Relaxed structures from a DFT study of these cases:
- the sublimation Mg2(C9H21Si2)4(s) → Mg2(C9H21Si2)4(g) (C9H21Si2 has SMILES C[Si](C)(C)C=C[CH-][Si](C)(C)C); molecular crystal
- the sublimation 1/2 Mg2(C9H21Si2)4(s) → MgC18H42Si4(g) (C9H21Si2 has SMILES C[Si](C)(C)C=C[CH-][Si](C)(C)C); molecular crystal
- solid Mg2(C9H21Si2)4 (C9H21Si2 has SMILES C[Si](C)(C)C=C[CH-][Si](C)(C)C); molecular crystal
- gaseous Mg2(C9H21Si2)4 (C9H21Si2 has SMILES C[Si](C)(C)C=C[CH-][Si](C)(C)C)
- gaseous MgC18H42Si4, the monomer of Mg2(C9H21Si2)4 (C9H21Si2 has SMILES C[Si](C)(C)C=C[CH-][Si](C)(C)C)

They can include metastable forms, forms that only their symmetry keeps from distorting, and reference structures, such as a clean host or a free molecule. Many lattices were held, and may come from another functional.

The crystal (Mg2(C9H21Si2)4), relaxed in rev-vdW-DF2 with the lattice free:
{"group": "P2_1", "cell": {"a": 10.605, "b": 12.737, "c": 19.431, "beta": 100.77}, "sites": [["C", "2a", 0.0032, 0.4892, 0.8446], ["C", "2a", 0.0372, 0.9687, 0.226], ["C", "2a", 0.0461, 0.0008, 0.8619], ["C", "2a", 0.0641, 0.6357, 0.6658], ["C", "2a", 0.0676, 0.1628, 0.6934], ["C", "2a", 0.0782, 0.9503, 0.4154], ["C", "2a", 0.0945, 0.659, 0.4544], ["C", "2a", 0.1139, 0.4289, 0.9941], ["C", "2a", 0.1355, 0.488, 0.3515], ["C", "2a", 0.1437, 0.0157, 0.2739], ["C", "2a", 0.1735, 0.2942, 0.8709], ["C", "2a", 0.1761, 0.7345, 0.0584], ["C", "2a", 0.185, 0.242, 0.1402], ["C", "2a", 0.2002, 0.7387, 0.2536], ["C", "2a", 0.2032, 0.803, 0.8548], ["C", "2a", 0.2126, 0.8991, 0.613], ["C", "2a", 0.2183, 0.7099, 0.3232], ["C", "2a", 0.2195, 0.1592, 0.4029], ["C", "2a", 0.249, 0.0207, 0.0237], ["C", "2a", 0.2498, 0.3833, 0.5544], ["C", "2a", 0.2906, 0.7878, 0.2153], ["C", "2a", 0.2915, 0.9633, 0.9734], ["C", "2a", 0.2947, 0.5123, 0.9024], ["C", "2a", 0.3113, 0.0332, 0.0975], ["C", "2a", 0.3135, 0.0124, 0.8215], ["C", "2a", 0.3144, 0.5654, 0.1574], ["C", "2a", 0.3536, 0.4153, 0.7109], ["C", "2a", 0.4028, 0.7208, 0.5985], ["C", "2a", 0.4054, 0.2092, 0.6372], ["C", "2a", 0.4127, 0.9282, 0.5187], ["C", "2a", 0.4187, 0.2523, 0.0705], ["C", "2a", 0.4348, 0.8744, 0.4617], ["C", "2a", 0.4485, 0.165, 0.2191], ["C", "2a", 0.4606, 0.9153, 0.3949], ["C", "2a", 0.4688, 0.7476, 0.1116], ["C", "2a", 0.4977, 0.923, 0.6777], ["H", "2a", 0.0095, 0.0023, 0.8049], ["H", "2a", 0.0126, 0.4043, 0.752], ["H", "2a", 0.0133, 0.6165, 0.4698], ["H", "2a", 0.0177, 0.8882, 0.3867], ["H", "2a", 0.0189, 0.4511, 0.1142], ["H", "2a", 0.0322, 0.9741, 0.4594], ["H", "2a", 0.0342, 0.376, 0.9996], ["H", "2a", 0.0377, 0.0604, 0.1354], ["H", "2a", 0.0407, 0.0812, 0.8821], ["H", "2a", 0.0559, 0.7044, 0.6994], ["H", "2a", 0.0642, 0.4376, 0.3701], ["H", "2a", 0.0736, 0.152, 0.7501], ["H", "2a", 0.0808, 0.7188, 0.0711], ["H", "2a", 0.0835, 0.7429, 0.4654], ["H", "2a", 0.0856, 0.2464, 0.8656], ["H", "2a", 0.0877, 0.5082, 0.0093], ["H", "2a", 0.0958, 0.2444, 0.6845], ["H", "2a", 0.0965, 0.664, 0.6184], ["H", "2a", 0.1022, 0.7285, 0.2231], ["H", "2a", 0.1119, 0.2378, 0.0916], ["H", "2a", 0.1388, 0.4662, 0.2969], ["H", "2a", 0.1394, 0.5842, 0.6947], ["H", "2a", 0.1403, 0.1106, 0.6779], ["H", "2a", 0.1406, 0.2123, 0.1833], ["H", "2a", 0.1407, 0.8587, 0.5735], ["H", "2a", 0.1446, 0.7584, 0.886], ["H", "2a", 0.1566, 0.0625, 0.008], ["H", "2a", 0.1581, 0.7944, 0.7991], ["H", "2a", 0.1643, 0.3371, 0.5599], ["H", "2a", 0.1723, 0.9163, 0.4392], ["H", "2a", 0.1779, 0.8151, 0.0375], ["H", "2a", 0.1829, 0.6306, 0.4882], ["H", "2a", 0.1853, 0.0834, 0.2501], ["H", "2a", 0.1872, 0.6815, 0.0149], ["H", "2a", 0.1894, 0.1914, 0.4501], ["H", "2a", 0.1941, 0.9842, 0.607], ["H", "2a", 0.1965, 0.8754, 0.6653], ["H", "2a", 0.1992, 0.404, 0.032], ["H", "2a", 0.2032, 0.2953, 0.8195], ["H", "2a", 0.2064, 0.3259, 0.1509], ["H", "2a", 0.2211, 0.5387, 0.168], ["H", "2a", 0.2229, 0.4671, 0.5525], ["H", "2a", 0.2305, 0.4706, 0.3836], ["H", "2a", 0.2331, 0.2261, 0.369], ["H", "2a", 0.2494, 0.2531, 0.9076], ["H", "2a", 0.2608, 0.3859, 0.721], ["H", "2a", 0.2752, 0.3632, 0.5034], ["H", "2a", 0.2773, 0.994, 0.7658], ["H", "2a", 0.2807, 0.5937, 0.9185], ["H", "2a", 0.2988, 0.7663, 0.8618], ["H", "2a", 0.3112, 0.1742, 0.6393], ["H", "2a", 0.3128, 0.1202, 0.4199], ["H", "2a", 0.3133, 0.0984, 0.8276], ["H", "2a", 0.3184, 0.7096, 0.3524], ["H", "2a", 0.3204, 0.5149, 0.85], ["H", "2a", 0.3376, 0.5179, 0.1139], ["H", "2a", 0.3466, 0.5015, 0.7063], ["H", "2a", 0.3516, 0.686, 0.5493], ["H", "2a", 0.3556, 0.2617, 0.019], ["H", "2a", 0.3663, 0.6831, 0.642], ["H", "2a", 0.377, 0.4793, 0.9394], ["H", "2a", 0.3843, 0.9227, 0.99], ["H", "2a", 0.3876, 0.5492, 0.2045], ["H", "2a", 0.3893, 0.7898, 0.2472], ["H", "2a", 0.4041, 0.394, 0.3218], ["H", "2a", 0.4074, 0.9954, 0.1065], ["H", "2a", 0.4139, 0.1118, 0.2564], ["H", "2a", 0.4141, 0.9858, 0.8345], ["H", "2a", 0.4149, 0.0147, 0.5157], ["H", "2a", 0.4272, 0.3971, 0.7575], ["H", "2a", 0.4339, 0.7878, 0.4656], ["H", "2a", 0.4396, 0.1733, 0.5924], ["H", "2a", 0.4443, 0.3314, 0.092], ["H", "2a", 0.4532, 0.2397, 0.8425], ["H", "2a", 0.4555, 0.6374, 0.7868], ["H", "2a", 0.4601, 0.2432, 0.2436], ["H", "2a", 0.4686, 0.8291, 0.0926], ["H", "2a", 0.4705, 0.9021, 0.728], ["H", "2a", 0.4716, 0.1853, 0.6854], ["H", "2a", 0.4718, 0.002, 0.3972], ["H", "2a", 0.492, 0.6957, 0.0702], ["H", "2a", 0.4926, 0.7138, 0.9384], ["H", "2a", 0.4949, 0.2005, 0.3961], ["H", "2a", 0.4997, 0.5094, 0.3252], ["Mg", "2a", 0.2133, 0.9377, 0.1628], ["Mg", "2a", 0.2834, 0.8917, 0.3216], ["Si", "2a", 0.0944, 0.0657, 0.3572], ["Si", "2a", 0.0956, 0.6313, 0.3593], ["Si", "2a", 0.1468, 0.4304, 0.9025], ["Si", "2a", 0.2142, 0.9464, 0.8802], ["Si", "2a", 0.3111, 0.7089, 0.1348], ["Si", "2a", 0.3378, 0.1706, 0.1311], ["Si", "2a", 0.3815, 0.8677, 0.6007], ["Si", "2a", 0.3906, 0.3566, 0.6275]]}

A free molecule (36 C, 84 H, 2 Mg and 8 Si atoms), relaxed in rev-vdW-DF2:
130
pbc="F F F"
H 2.283 3.915 -1.433
H -1.2 -3.619 2.838
H 4.695 2.021 -1.52
H -2.321 -1.372 4.601
H 6.826 4.962 -3.834
H 7.066 3.486 -2.871
H 6.537 4.984 -2.075
H 2.521 5.216 -3.613
H 3.936 6.074 -4.256
H 3.632 6.057 -2.503
H 3.505 2.682 -5.164
H 5.11 1.988 -4.831
H 4.973 3.518 -5.729
H -5.291 -3.169 2.847
H -5.555 -2.11 4.252
H -6.06 -3.815 4.319
H -3.06 -5.363 2.915
H -3.884 -6.059 4.325
H -2.153 -5.653 4.422
H -2.761 -3.953 6.973
H -4.501 -4.327 6.852
H -3.953 -2.635 6.91
H 0.625 1.66 2.755
H 1.035 3.047 3.79
H 2.278 1.846 3.378
H -0.442 4.097 0.825
H 0.767 5.185 0.104
H 0.351 5.332 1.822
H 4.242 3.891 2.312
H 3.123 5.166 2.86
H 3.714 5.152 1.178
H 1.108 -3.835 5.078
H 1.78 -2.247 5.501
H 2.856 -3.534 4.897
H 2.749 -0.739 1.623
H 3.885 -1.704 2.593
H 2.918 -0.428 3.363
H 1.709 -3.751 0.819
H 0.914 -4.726 2.077
H 2.674 -4.506 2.103
H -3.587 3.286 -3.181
H -2.981 3.905 -4.739
H -2.437 4.642 -3.212
H -0.033 3.423 -5.561
H 1.092 2.551 -4.489
H 0.503 4.168 -4.041
H -2.698 0.436 -3.916
H -1.013 0.08 -4.371
H -2.057 1.012 -5.465
H -4.546 -4.673 -0.379
H -4.018 -3.35 0.692
H -3.115 -4.881 0.652
H -1.357 -4.636 -3.233
H -2.867 -5.502 -2.847
H -1.433 -5.699 -1.81
H -2.857 -1.953 -3.291
H -3.819 -1.399 -1.897
H -4.377 -2.769 -2.882
H -4.824 -0.431 1.816
H -3.29 -1.292 1.911
H -3.977 -0.842 0.312
H -3.473 1.639 3.815
H -2.076 2.601 3.271
H -1.874 0.876 3.668
H -5.019 2.58 1.264
H -4.366 2.226 -0.354
H -3.591 3.461 0.663
H 4.868 -1.258 -2.005
H 4.163 -2.031 -0.563
H 4.14 -0.257 -0.729
H 2.948 -0.081 -4.249
H 2.446 1.062 -3.005
H 1.22 0.089 -3.889
H 3.08 -3.11 -3.781
H 1.308 -3.061 -3.614
H 2.296 -3.815 -2.344
H 3.194 1.611 0.415
H -0.168 -0.785 3.511
H -0.271 3 -1.306
H -0.56 -3.226 0.228
H -2.179 0.591 -1.469
H -0.667 -1.368 -2.223
H -0.708 1.934 0.894
H 1.418 -1.74 0.028
C 2.921 3.071 -1.114
C -1.243 -2.613 3.292
C 4.049 2.854 -1.844
C -2.282 -2.372 4.136
C 6.43 4.378 -2.988
C 3.58 5.45 -3.421
C 4.545 2.933 -4.899
C -5.277 -3.133 3.948
C -3.123 -5.325 4.014
C -3.711 -3.636 6.515
C 1.411 2.399 2.981
C 0.518 4.606 1.009
C 3.382 4.512 2.011
C 1.857 -3.082 4.785
C 2.892 -1.224 2.602
C 1.719 -3.995 1.893
C -2.699 3.687 -3.696
C 0.212 3.212 -4.507
C -1.802 0.849 -4.406
C -3.663 -4.155 0.03
C -2.006 -4.972 -2.408
C -3.482 -2.291 -2.45
C -3.825 -0.503 1.35
C -2.554 1.61 3.208
C -4.089 2.478 0.683
C 4.038 -1.204 -1.281
C 2.222 0.065 -3.431
C 2.257 -2.978 -3.06
C 2.426 2.329 0.056
C -0.153 -1.708 2.894
C -0.838 2.194 -1.81
C -1.038 -2.706 -0.625
C -1.5 1.309 -0.978
C -0.249 -1.786 -1.291
Si 4.629 3.89 -3.27
Si -3.578 -3.603 4.633
Si 1.927 3.431 1.485
Si 1.547 -2.483 3.022
Si -1.263 2.47 -3.612
Si -2.562 -3.515 -1.351
Si -2.959 1.168 1.428
Si 2.388 -1.324 -2.169
C -1.331 1.129 0.453
C 1.016 -1.215 -0.863
Mg 0.898 1.023 -0.703
Mg -0.706 -0.971 0.952

A free molecule (18 C, 42 H, 1 Mg and 4 Si atoms), relaxed in rev-vdW-DF2:
65
pbc="F F F"
H -0.272 1.695 1.856
H -1.89 2.39 -0.657
H -0.196 -2.622 -1.681
H -4.924 4.102 1.892
H -4.369 4.058 0.203
H -3.363 4.838 1.444
H -2.082 1.346 3.619
H -3.43 2.417 4.048
H -1.864 3.114 3.573
H -3.988 -0.024 1.548
H -4.753 0.925 0.253
H -5.31 1.106 1.934
H 3.87 1.263 -1.004
H 4.697 2.623 -0.212
H 3.489 2.932 -1.48
H 3.045 0.185 1.77
H 2.027 1.149 2.868
H 3.738 1.563 2.639
H 2.022 4.844 0.575
H 3.222 4.447 1.833
H 1.484 4.202 2.141
H -1.185 -5.254 0.733
H -2.287 -4.879 2.082
H -0.525 -4.854 2.334
H -2.448 -2.002 3.213
H -1.552 -0.672 2.438
H -0.683 -1.894 3.399
H -2.551 -3.036 -1.014
H -2.686 -1.373 -0.382
H -3.639 -2.685 0.343
H 0.655 -1.92 -5.487
H -0.118 -1.044 -4.148
H -0.113 -2.826 -4.17
H 3.4 -0.421 -5.03
H 4.077 -0.357 -3.389
H 2.576 0.519 -3.762
H 3.319 -3.47 -5.081
H 2.564 -4.388 -3.752
H 4.084 -3.511 -3.475
H 0.592 2.259 -1.062
H 1.231 -2.24 1.037
H 2.708 -1.812 -0.993
C -0.444 1.898 0.784
C -1.719 2.187 0.414
C 0.648 -2.377 -1.016
C -4.035 3.987 1.25
C -2.574 2.298 3.364
C -4.418 0.96 1.303
C 3.729 2.287 -0.619
C 2.833 1.213 2.118
C 2.272 4.127 1.374
C -1.325 -4.61 1.617
C -1.514 -1.744 2.689
C -2.658 -2.437 -0.095
C 0.488 -1.931 -4.398
C 3.136 -0.409 -3.96
C 3.115 -3.466 -3.998
C 0.761 1.816 -0.062
C 0.348 -2.312 0.367
C 1.821 -1.913 -1.655
Mg 0.888 -0.261 -0.394
Si -3.163 2.346 1.574
Si 2.376 2.373 0.692
Si -1.274 -2.787 1.139
Si 2.138 -1.937 -3.486

A free molecule (18 C, 42 H, 1 Mg and 4 Si atoms), relaxed in rev-vdW-DF2:
65
pbc="F F F"
H -2.842 0.566 -0.067
H -0.913 -1.834 0.22
H 1.929 1.089 -1.201
H -3.047 -3.288 -3.319
H -3.805 -2.973 -1.736
H -2.278 -3.878 -1.828
H -0.48 -1.842 -4.146
H 0.338 -2.442 -2.686
H 0.34 -0.702 -3.052
H -2.372 0.947 -2.788
H -3.865 0.094 -2.323
H -3.115 -0.221 -3.901
H -3.995 -2.147 3.059
H -2.833 -3.37 3.64
H -2.929 -2.979 1.905
H -2.861 0.087 4.939
H -1.112 0.413 4.966
H -1.743 -1.11 5.636
H 0.203 -2.569 2.143
H 0.091 -2.76 3.9
H 0.837 -1.299 3.223
H 4.236 -0.893 2.937
H 4.704 -2.361 2.051
H 3.031 -2.167 2.622
H 3.57 -2.852 -0.869
H 2.512 -1.632 -1.61
H 1.919 -2.61 -0.248
H 5.47 0.688 0.497
H 4.798 0.466 -1.133
H 5.78 -0.823 -0.397
H -2.142 4.45 -1.904
H -1.93 4.214 -0.155
H -2.285 2.821 -1.201
H 0.546 5.845 -2.189
H 2.04 5.106 -1.557
H 0.805 5.716 -0.434
H 0.024 3.271 -3.871
H -0.028 1.669 -3.103
H 1.517 2.544 -3.246
H -2.483 1.013 2.243
H 2.162 0.964 1.88
H 0.627 2.797 1.017
C -2.178 -0.133 0.466
C -1.513 -1.075 -0.323
C 1.697 1.391 -0.165
C -2.841 -3.038 -2.265
C -0.272 -1.617 -3.087
C -2.898 -0.019 -2.839
C -2.979 -2.549 2.919
C -1.868 -0.376 4.824
C 0.015 -2.022 3.083
C 3.892 -1.63 2.193
C 2.804 -2.09 -0.651
C 5.021 -0.052 -0.186
C -1.727 3.769 -1.143
C 0.955 5.199 -1.395
C 0.44 2.665 -3.049
C -1.932 0.147 1.854
C 2.176 0.515 0.867
C 0.793 2.446 -0.022
Mg -0.023 0.371 0.814
Si -1.875 -1.425 -2.114
Si -1.689 -1.193 3.139
Si 3.456 -0.798 0.561
Si 0.124 3.506 -1.392
